PBEsol run on CoRuSi2Sr2 [No. 115], neutral V(Sr) defect, 24-atom cell finished: density of states within about 0.4 eV of the Fermi level = 0.555 states/eV per atom
HSE06 run on (110)-oriented OZnZr3 surface [No. 63], 9.7 Å film (remark: doubtful: it includes the strain energy of another functional's geometry) finished: surface energy = 1.94 J/m2
r2SCAN run on CaScPt2Ga2 [P-3m1], Hf substituting for Sc, 1 in 6 finished: density of states within about 0.4 eV of the Fermi level = 0.538 states/eV per atom
SevenNet-0 (machine-learned potential) run on Sc2NbB6 [P6/mmm] finished: elastic constant C44 = 72.21 GPa, Poisson's ratio (Hill average) = 0.330
r2SCAN run on caesium silver bismuth chloride (Cs2AgBiCl6) [No. 87] (remark: doubtful: it includes the strain energy of another functional's geometry) finished: energy of formation = -1.57 eV/atom
r2SCAN+D4 run on KLi2NaS2 [No. 99], neutral V(Li) defect, 24-atom cell finished: net spin moment of the cell = 1 μB, largest spin moment on one atom = 0.218 μB
r2SCAN run on HfRuCo2B [P2/m], Al substituting for B, 1 in 6 (remark: doubtful: the average over energy may be far from the value at the Fermi level itself, and can even change the other way) finished: density of states within about 0.4 eV of the Fermi level = 0.385 states/eV per atom, spin polarisation near the Fermi level = -38.25 %
HSE06 run on aluminum orthovanadate (AlVO4) [No. 63], (110) surface, 4.5 Å film finished: ionization energy = 9.37 eV
r2SCAN run on MgS7Zn6 [No. 160] finished: lattice constant a = 3.834 Å, lattice constant c = 66.00 Å
r2SCAN+D3(BJ) run on AlGa2InO6 [No. 144] finished: mean electron mass = 0.36 m_e
rMS-RPBEl run on CuH2K [No. 12], neutral V(H) defect (site 1 of 2), 32-atom cell finished: net spin moment of the cell = 1 μB, largest spin moment on one atom = 0.066 μB
HSE06 run on BeHgS2 [No. 115], Al(Hg) defect, 1 in 8 (remark: doubtful: it includes the strain energy of another functional's geometry) finished: substitution energy = -0.56 eV
HSE06 run on Te [Pm-3m], (110) surface, 8.9 Å film finished: work function = 4.98 eV; vs lab value: Te (P3121): work function = 5 eV (photoelectric)
vdW-DF2 run on scandium orthoniobate (ScNbO4) [No. 15], (010) surface, 10.5 Å film (remark: doubtful: it includes the strain energy of another functional's geometry) finished: surface energy = 0.77 J/m2
HSE06 run on (10-10)-oriented Bi5GePt3 surface [No. 157], 11.4 Å film finished: calculated band gap = 0.00 eV
HSEsol run on Mo3S5Te3Zr [No. 156], As(S) defect (site 4 of 5), 1 in 20 (remark: doubtful: the run may have ended in a false, metastable or unconverged electronic or spin state) finished: net spin moment of the cell = 0.766 μB, largest spin moment on one atom = 0.125 μB